Simulation summary

According to PBE, K2NiF4-type Ca2GeO4 (I4/mmm) (remark: doubtful: it includes the strain energy of another functional's geometry) has a relative energy E_rel (reference: P21/c structure) of 106.8 meV per atom.
According to PBEsol, HfO2 (Pca21) has a relative energy E_rel (reference: P21/c structure) of 21.43 meV per atom.
According to PET-OMAD-S (machine-learned potential), WO3 (Pm-3m) has a relative energy E_rel (reference: P21/c structure) of 21.47 meV per atom.
At the PET-OMAD-S+D3(BJ) (machine-learned potential) level, SbNbO4 (Pnna) shows a relative energy E_rel (reference: P21/c structure) of -25.73 meV per atom.